First-principles data

BiCaCu in P4/nmm, no. 129, tin on the bismuth site (Sn_Bi), 1 in every 8 substituted; HSE06 hybrid DFT; average DOS within approximately ±0.4 eV of the Fermi level 0.123 states/eV per atom
MoNbSi in P-62m, no. 189, manganese on the molybdenum site (Mn_Mo), 16.7% Mn doping; GGA-PBEsol; average DOS within approximately ±0.4 eV of the Fermi level 0.419 states/eV per atom
Al2C4Nb5Ti in P-3m1, no. 164, neutral aluminum-on-carbon antisite defect (Al_C) (next to 6 Nb), 48-atom simulation cell; r2SCAN meta-GGA; average DOS within approximately ±0.4 eV of the Fermi level 0.293 states/eV per atom
PtAu7 in Fm-3m, neutral Au vacancy (next to 12 Au), 32-atom cell; HSE06 hybrid DFT; average DOS within approximately ±0.4 eV of the Fermi level 0.242 states/eV per atom
RuIr6Ni in P4/mmm; GGA-PBEsol; average DOS within approximately ±0.4 eV of the Fermi level 1.036 states/eV per atom
Y2IrRh in Fm-3m, Pd substituting for Ir, 1 in 8; HSE06 hybrid DFT; average DOS within approximately ±0.4 eV of the Fermi level 0.335 states/eV per atom
Cr4CuSe8Sn in I-4m2, no. 119; GGA-PBEsol; average DOS within approximately ±0.4 eV of the Fermi level 0.259 states/eV per atom; electron spin polarization in an energy window around E_F 34.07 %; max. atomic spin moment m_s 2.834 μ_B
TaCoNiAl in F-43m, Zr substituting for Ta, 1 in 8; DFT-LDA; average DOS within approximately ±0.4 eV of the Fermi level 0.873 states/eV per atom; total magnetic moment per cell 0.009 μ_B; max. atomic spin moment m_s 0.002 μ_B
CNbSnTi in P-3m1, no. 164, neutral carbon monovacancy (V_C) (next to 6 Nb), 32-atom simulation cell; DFT-LDA; average DOS within approximately ±0.4 eV of the Fermi level 0.531 states/eV per atom
Hf3Ta2NbC6 in P-1, neutral Hf vacancy (site 1 of 2), 24-atom cell; r2SCAN meta-GGA; average DOS within approximately ±0.4 eV of the Fermi level 0.199 states/eV per atom
CoCuFeGe2 in P2/c, no. 13, gold on the copper site (Au_Cu), 1 in every 6 substituted; HSEsol; average DOS within approximately ±0.4 eV of the Fermi level 0.287 states/eV per atom
HfN3Y2 in P-3m1, no. 164, zirconium on the hafnium site (Zr_Hf), 1 in every 4 substituted; MS1; average DOS within approximately ±0.4 eV of the Fermi level 0.182 states/eV per atom
rock-salt TiN in Fm-3m, Ga substituting for Ti, 1 in 16; r2SCAN meta-GGA; average DOS within approximately ±0.4 eV of the Fermi level 0.375 states/eV per atom
Pt2Te3 in R-3m, no. 166, sulfur on the tellurium site (S_Te) (site 1 of 3), 16.7% S doping; rev-vdW-DF2; average DOS within approximately ±0.4 eV of the Fermi level 0.341 states/eV per atom
Ag2GaSnSr in I4mm, no. 107; BEEF-vdW; average DOS within approximately ±0.4 eV of the Fermi level 0.436 states/eV per atom
Fe2O6SnTl in R3, no. 146, cobalt on the iron site (Co_Fe) (site 2 of 2), 1 in every 8 substituted; r2SCAN+rVV10 (remark: doubtful: the cells may differ in a second way, such as a distortion that only some of them made, so their differences needn't come from the stated change); average DOS within approximately ±0.4 eV of the Fermi level 0.336 states/eV per atom; electron spin polarization in an energy window around E_F 6.41 %; total magnetic moment per cell 1.372 μ_B
A15 GeMo3, rhenium on the germanium site (Re_Ge), 1 in every 8 substituted; HSEsol; average DOS within approximately ±0.4 eV of the Fermi level 0.489 states/eV per atom
Nb2Mo2S3Se5 in Cm; r2SCAN+D3(BJ); average DOS within approximately ±0.4 eV of the Fermi level 0.326 states/eV per atom
FeNi2 in P-62m, no. 189, neutral iron monovacancy (V_Fe) (site 2 of 2), 27-atom simulation cell; r2SCAN+rVV10; average DOS within approximately ±0.4 eV of the Fermi level 0.777 states/eV per atom; electron spin polarization in an energy window around E_F -65.12 %; total magnetic moment per cell 35.85 μ_B; max. atomic spin moment m_s 3.228 μ_B
Se5Ti3 in P-1, no. 2; GFN1-xTB (tight binding); average DOS within approximately ±0.4 eV of the Fermi level 2.488 states/eV per atom
C2Ge13Sn in Cm, no. 8; DFT-LDA; average DOS within approximately ±0.4 eV of the Fermi level 0.130 states/eV per atom
xifengite (Fe5Si3), iridium on the iron site (Ir_Fe) (8-fold site), 1 in every 20 substituted; r2SCAN+rVV10 (remark: doubtful: the cells may differ in a second way, such as a distortion that only some of them made, so their differences needn't come from the stated change); average DOS within approximately ±0.4 eV of the Fermi level 0.653 states/eV per atom; electron spin polarization in an energy window around E_F -59.17 %; total magnetic moment per cell 36.08 μ_B; max. atomic spin moment m_s 2.305 μ_B
CePdGa6 in P4/mmm, neutral Ce-on-Ga antisite (next to 5 Ga), 32-atom cell; GGA-PBEsol (remark: doubtful); average DOS within approximately ±0.4 eV of the Fermi level 1.516 states/eV per atom; electron spin polarization in an energy window around E_F 45.29 %
BPd3 in Pnma, no. 62, silver on the palladium site (Ag_Pd) (14-fold site), 8.33% Ag doping; HSE06 hybrid DFT; average DOS within approximately ±0.4 eV of the Fermi level 0.294 states/eV per atom
Cu3GeMg2 in R-3m, no. 166, aluminum on the germanium site (Al_Ge), 1 in every 4 substituted; TM; average DOS within approximately ±0.4 eV of the Fermi level 0.259 states/eV per atom
GeNi3Ru3Si2 in P-62m, no. 189; OFR2; average DOS within approximately ±0.4 eV of the Fermi level 0.754 states/eV per atom
Au4Ba2Ga3Sb in P-4m2, no. 115; r2SCAN meta-GGA; average DOS within approximately ±0.4 eV of the Fermi level 0.466 states/eV per atom
W2Cr2CN3 in P-6m2, neutral C vacancy, 32-atom cell; LAK; average DOS within approximately ±0.4 eV of the Fermi level 0.497 states/eV per atom
Ba2Ge3InZn4 in P-4m2, no. 115, silicon on the indium site (Si_In), 1 in every 4 substituted; HSE06 hybrid DFT; average DOS within approximately ±0.4 eV of the Fermi level 0.224 states/eV per atom
GaB4P4Sb in Imm2, neutral B vacancy (site 2 of 4), 50-atom cell; optB88-vdW; average DOS within approximately ±0.4 eV of the Fermi level 0.084 states/eV per atom
CuLa2Sn4 in Pm, no. 6; r2SCAN meta-GGA; average DOS within approximately ±0.4 eV of the Fermi level 0.308 states/eV per atom
Ag5Sr in F-43m, no. 216; DFT-LDA; average DOS within approximately ±0.4 eV of the Fermi level 0.421 states/eV per atom